First-principles data

transition-state theory on HSE06-D3(BJ)//r2SCAN+rVV10 predicts that MoCl5 adsorbed on amorphous HfO2 with 6.7 OH per nm² (1.19 nm² cell, gas at 10 Pa) (remark: not checked against measurements; includes a rearrangement of the surface; one patch of a glass that a learned potential made) has a log10 of the equilibrium fractional coverage by the intact molecule, ignoring reactions (250 °C) of 0.0.
rev-vdW-DF2 predicts that *CH₃C(O)CHC(CH)O → *CH₃C(O)CHC(C)O + *H on CoSi₂(111) (Si-terminated) (remark: the surface itself rearranges) has a C-H distance in the transition state (breaking bond) of 1.49 Å, a magnitude of the transition state's imaginary frequency (rigid slab) of 799 cm-1, a net Bader charge on the adsorbate in the transition state of -2.27 e and a zero-point correction to the forward barrier of -0.14 eV.
optB88-vdW//rev-vdW-DF2 gives the reaction SiH3N(C(CH3)(NCH(CH3)2))(CH(CH3)2)* → SiH2N(C(CH3)(NCH(CH3)2))(CH(CH3)2)* + H* on Si-terminated NiSi2(111) (remark: not checked against measurements) a reaction energy (each species adsorbed separately) of -1.01 eV.
r²SCAN gives a Ga atom (bonded to 4 O at 1.83 to 1.86 Å) in amorphous form of Ga₂O₃ (non-defective cell, melt-quench realization 1) (remark: such values missed their lab check; a learned potential made the glass) a quadrupole coupling C_Q of ⁷¹Ga of -16.9 MHz and a field-gradient asymmetry η of 0.58.